{"formula": "MoB", "sg": "I41/amd", "xc": "r2SCAN, quasi-harmonic to first order", "direction-averaged linear expansion coefficient αL(300 K) computed with the r2SCAN functional [10⁻⁶/K]": 5.5, "mean αL (r²SCAN, 300–1000 K) [10⁻⁶/K]": 6.7, "thermodynamic Gruneisen parameter γth at T = 300 K from the r2SCAN meta-GGA": 1.75, "constant-volume thermal pressure coefficient at 300 K from the r2SCAN functional [MPa/K]": 5.24}
{"formula": "orthorhombic Cu2GeSe3", "sg": "Imm2", "measured": "linear thermal expansion coefficient 8.4 10⁻⁶/K (300 K)", "xc": "r2SCAN, quasi-harmonic to first order", "direction-averaged linear expansion coefficient αL(300 K) computed with the r2SCAN functional [10⁻⁶/K]": 11.2, "mean αL (r²SCAN, 300–1000 K) [10⁻⁶/K]": 11.9, "thermodynamic Gruneisen parameter γth at T = 300 K from the r2SCAN meta-GGA": 1.22, "constant-volume thermal pressure coefficient at 300 K from the r2SCAN functional [MPa/K]": 2.23}
{"formula": "pyrochlore La2Zr2O7", "measured": "linear thermal expansion coefficient 9.5 10⁻⁶/K (mean value)", "xc": "r2SCAN, quasi-harmonic to first order", "direction-averaged linear expansion coefficient αL(300 K) computed with the r2SCAN functional [10⁻⁶/K]": 9.7, "mean αL (r²SCAN, 300–1000 K) [10⁻⁶/K]": 10.8, "thermodynamic Gruneisen parameter γth at T = 300 K from the r2SCAN meta-GGA": 2.08, "constant-volume thermal pressure coefficient at 300 K from the r2SCAN functional [MPa/K]": 4.85}